At the r2SCAN+rVV10 level, TiCl4 adsorbed on bare α-Al2O3(0001) (coverage 0.73 per nm², intact) (remark: partly dissociated, with a bond stretched by over 18%) shows a shortest bond from adsorbate Cl to surface Al of 2.21 Å, a shortest bond from adsorbate Ti to surface O of 1.96 Å and a largest change in Ti-Cl bond length on adsorption of 0.490 Å.